Calculated properties

crystal, space group, case, functional, remark, work function Φ [eV]
SbSe₂, R3̄m, "2D sheet, thickness 1 layer", r2SCAN+rVV10, -, 5.4
barium platinum silicide (BaPt₄Si₄), -, "(100)-oriented slab, ~13 Å thick, indexed on the ordered crystal's axes, outermost Pt replaced by Pd", HISS+SOC, -, 4.0
delta-Pd₂Al₃(101̄0) slab, -, film 14.6 angstroms in thickness, DFT (r2SCAN), -, 4.6
Nb3WCN3, P3m1, "(11-20) surface, 5.9 Å film", DFT (r2SCAN), -, 4.2
Ti2CoNi2Si4, P3m1, "(11-20) surface, 3.8 Å film", r2SCAN+rVV10, -, 4.4
PtAs, P63/mmc, "(10-10) surface, 10.1 Å film", DFT (PBEsol), -, 4.8
intermetallic PtAg₃, -, "(112̄0)-oriented slab, thickness ≈ 8 Å, indexed as {110} in the underlying cubic cell, Mg substituted for the outermost Ag", DFT (r2SCAN), -, 3.5
platinum telluride (Pt₃Te₂), R32, "(101̄1) surface plane, film 14.1 angstroms in thickness", DFT (LDA), -, 4.8
barium lanthanum zinc silicide (BaLaZn₂Si₂), P3̄m1, "(112̄0) surface plane, film 8.5 angstroms in thickness", MS-PBEl, -, 2.8
intermetallic FeCo₄Ni₈(100) slab, C2/m, film 7.8 angstroms in thickness, hybrid DFT (HSE06), -, 4.3
PdAsS(001) slab, P2₁3, film 8.9 angstroms in thickness, DFT (r2SCAN), -, 5.2
copper germanide (Cu₂Ge), P4/nmm, "(100) surface plane, film 9.2 angstroms in thickness", DFT (PBEsol), -, 4.7
MgPd5Al4, P4/mmm, "(110) surface, 6.4 Å film", HSEsol, -, 4.7
hafnium silicide (Hf₃Si₂), -, "(101)-oriented slab, ~8 Å thick", DFT (PBEsol), -, 3.8
Ag2GaS3, Cc, "(010) surface, 12.0 Å film", HISS, -, 6.8
nickel germanide (NiGe), P4/nmm, "(001) surface plane, film 4.8 angstroms in thickness", r2SCAN+rVV10, "doubtful: the k-mesh, or the interpolation on it, may be too coarse", 4.7
intermetallic Ti₂PtNi₂, -, "(100)-oriented slab, ~10 Å thick, indexed on the ordered crystal's axes, outermost Ni replaced by Pd", DFT (r2SCAN), -, 4.0
intermetallic Ba₂Zn₂Al(010) slab, C2/m, film 7.4 angstroms in thickness, r2SCAN+SOC, -, 1.9
La2Pd3Zn6, P-62m, "(10-10) surface, 19.8 Å film", DFT (r2SCAN), -, 3.5
intermetallic BaPtAl₂(112̄0) slab, R3m, film 8.7 angstroms in thickness, rMS-RPBEl, -, 2.8
intermetallic CrRu₂(001) slab, C2/m, film 6.0 angstroms in thickness, BEEF-vdW, -, 5.0
intermetallic Ca₅Pd₄Ag(101) slab, P4/mmm, film 13.7 angstroms in thickness, optB88-vdW, -, 3.4
lanthanum ruthenium silicide (La₂RuSi), R3m, "(112̄0) surface plane, film 10.4 angstroms in thickness", DFT (r2SCAN), -, 3.0
calcium zinc germanide (Ca₅Zn₄Ge), -, "(110)-oriented slab, film thickness ~10 Å, plane indexed on the ordered lattice", DFT (r2SCAN), -, 3.1
tantalum chromium aluminum carbide (TaCrAlC), P6̄m2, "(112̄0) surface plane, film 6.0 angstroms in thickness", DFT (PBEsol), -, 3.9
CaMg2Ir, Cmcm, "(001) surface, 12.0 Å film", r2SCAN+SOC, -, 3.4
SrCa2Au3, P4/mmm, "(110) surface, 10.3 Å film", HISS, -, 2.7
platinum palladium telluride (PtPd₂Te₆), R3̄, "(112̄0) surface plane, film 10.5 angstroms in thickness", DFT (LDA), -, 5.2
gallium aluminum selenide (GaAlSe₂), -, "Bi dopant on a Se site (BiSe) (next to 3 Ga) in a sheet, 12.5% Bi-doped", vdW-DF2, doubtful, 4.8
intermetallic PdAu₂Al₆(001) slab, Immm, film 19.0 angstroms in thickness, r2SCAN+rVV10, -, 4.7
hafnium zirconium boride (HfZrB₄), P6/mmm, "(112̄0) surface plane, film 4.7 angstroms in thickness", HISS+SOC, doubtful, 4.1
intermetallic MgTaRh₂(100) slab, I4/mmm, film 8.4 angstroms in thickness, rev-vdW-DF2, -, 4.7